- Cu2Sb-type MnAlGe (P4/nmm): WC net moment 0.58 μB per atom [expt.: saturation moment per atom = 0.567 μB (Cu2Sb type, spontaneous moment)]
- Mn7Al2 (P-3m1): DFT-PBEsol (remark: doubtful) net moment 0.25 μB per atom
- BaMn2NP (Cmcm): DFT-PBEsol (remark: not the ground state) net moment 0.49 μB per atom
- Fe4AuGeC2 (P-6m2): DFT-r2SCAN net moment 0.77 μB per atom
- CuAlF5 (Immm): TM net moment 0.14 μB per atom
- MnGa4 (Im-3m), +2% biaxial (110) strain at constant perpendicular cell length: DFT-HSE06 (remark: not the ground state) net moment 0.20 μB per atom
- Mn3Ge (Pm-3m), +3% uniaxial strain along [001], other dimensions held: DFT-r2SCAN net moment 2.35 μB per atom [expt.: unstrained Mn3Ge (D0_22, I4/mmm): saturation moment per atom = 0.23 μB (298 K, composition Mn3.4Ge)]
- post-perovskite Fe2O3 (Cmcm), +2.4% biaxial strain in the (010) plane: DFT-HSE06 net moment 2.00 μB per atom [expt.: unstrained Fe2O3 (γ, Fd-3m): saturation moment per atom = 0.48 μB (per Fe8/3O4 formula unit)]
- Sc3HfCo4 (Pmmm), +1.5% biaxial (001) strain at constant perpendicular cell length: BEEF-vdW net moment 0.18 μB per atom
- Rh2Co3 (I4/mmm), at 2 GPa: DFT-PBEsol (remark: doubtful) net moment 1.00 μB per atom
- Ba2CoB2O6 (R-3m), +3.6% biaxial (0001) strain at constant perpendicular cell length: mBEEF net moment 0.27 μB per atom
- KVHFCl2 (Pmmm): TASK net moment 0.33 μB per atom
- Co2CuAl (P4/mmm), on the lattice of Ru2CuAl: mBEEF net moment 0.67 μB per atom
- MgCrO3 (Cmcm): DFT-PBEsol net moment 0.40 μB per atom
- MgLa2Co2 (Cmmm), +1.2% uniaxial strain along [001]: BEEF-vdW net moment 0.30 μB per atom
- TiCo4Pt (F-43m), -0.5% biaxial strain in the (111) plane: DFT (LDA) net moment 0.77 μB per atom